Calculated properties

Within AK13, Sr2Cu2MgO2Se2 (space group I4/mmm) is found to have a mean electronic relative permittivity of 5.457 and a long-wavelength refractive index (mean over directions) of 2.336.

Within r²SCAN+D3(BJ), BrCl$_{3}$I$_{8}$ (space group P1) (remark: doubtful: it relaxed to a cell whose proportions differ from the given one's by over 8%) is found to have a mean electronic relative permittivity of 5.979 and a long-wavelength refractive index (mean over directions) of 2.445.

Within r²SCAN, Cl$_{3}$HRb$_{4}$ (space group Cmmm) is found to have a mean electronic relative permittivity of 2.320 and a long-wavelength refractive index (mean over directions) of 1.523.

O$_{3}$SrZn$_{2}$ (space group Immm) was studied in GGA-PBEsol (remark: doubtful), where its mean electronic relative permittivity equals 4.649 and its long-wavelength refractive index (mean over directions) equals 2.156.

Within GGA-PBEsol, BaBr$_{5}$SbSr$_{3}$ (space group Imm2) is found to have a mean electronic relative permittivity of 4.424 and a long-wavelength refractive index (mean over directions) of 2.103.

Within GGA-PBEsol, La$_{4}$O$_{9}$Sr$_{3}$ (space group R3) is found to have a mean electronic relative permittivity of 4.141, a long-wavelength refractive index (mean over directions) of 2.035 and a birefringence (extraordinary less ordinary index) of -0.012.

BaBi2B2O7 (space group R32) was studied in GGA-PBEsol, where its mean electronic relative permittivity equals 4.458, its long-wavelength refractive index (mean over directions) equals 2.111 and its birefringence (extraordinary less ordinary index) equals -0.297.

BiF$_{6}$K$_{2}$Rb (space group R3) was studied in r²SCAN+D3(BJ)-ATM, where its mean electronic relative permittivity equals 2.111, its long-wavelength refractive index (mean over directions) equals 1.453 and its birefringence (extraordinary less ordinary index) equals -0.018.

Within r²SCAN, Cs3KAu2AsP (space group Pm) (remark: doubtful) is found to have a mean electronic relative permittivity of 6.273 and a long-wavelength refractive index (mean over directions) of 2.505.

Within GGA-PBEsol, AgLiTe (space group Pnma) (on the lattice of NaLiTe) (remark: doubtful) is found to have a mean electronic relative permittivity of 8.742 and a long-wavelength refractive index (mean over directions) of 2.957.

Within r²SCAN, ClF$_{2}$Rb (space group R$\bar{3}$m) is found to have a mean electronic relative permittivity of 2.009, a long-wavelength refractive index (mean over directions) of 1.417 and a birefringence (extraordinary less ordinary index) of 0.236.

Within GGA-PBEsol, Al$_{2}$As$_{3}$B$_{2}$P (space group Cm) (remark: doubtful) is found to have a mean electronic relative permittivity of 10.84 and a long-wavelength refractive index (mean over directions) of 3.293.

Within r²SCAN, NbRb$_{3}$Se$_{3}$Te (space group R3m) is found to have a mean electronic relative permittivity of 4.118, a long-wavelength refractive index (mean over directions) of 2.029 and a birefringence (extraordinary less ordinary index) of 0.011.

In the lab, unstrained KNbO3 (Amm2) shows an electronic permittivity of 4.69 and a refractive index of 2.2 (single crystal, at 633 nm). Within LDA, KNbO3 (space group Amm2) (+1.6% biaxial strain in the (010) plane, other dimensions held) is found to have a mean electronic relative permittivity of 5.258 and a long-wavelength refractive index (mean over directions) of 2.293.

MgZnGeO4 (space group Imma) was studied in r²SCAN, where its mean electronic relative permittivity equals 3.641 and its long-wavelength refractive index (mean over directions) equals 1.908.

Within GGA-PBEsol, ordered Cs$_{0.5}$Rb$_{0.5}$MgAs (space group P4mm) (remark: doubtful) is found to have a mean electronic relative permittivity of 7.266, a mean lattice thermal conductivity at 300 K of 2.310 W/(m K), a lattice thermal conductivity across the c axis at 300 K of 3.108 W/(m K), a lattice thermal conductivity along the c axis at 300 K of 0.716 W/(m K), a mean lattice thermal conductivity at 300 K with a single isotope of each element of 2.347 W/(m K) and a long-wavelength refractive index (mean over directions) of 2.696.